Computed values

| Formula | Space group | Functional | Result |
|---|---|---|---|
| orthorhombic FeLa2B10 | Pbam | r²SCAN | maximum atomic magnetic moment μ_max 1.20 Bohr magnetons; magnetization 0.00 T; magnitude of the spin polarisation of the Fermi-level density of states 0.00 %; energy by which FM order is favored over the best competing order -28 meV per magnetic atom |
| monoclinic Pb5O8 | C2/m | r2SCANh | formation enthalpy -1.01 eV/atom |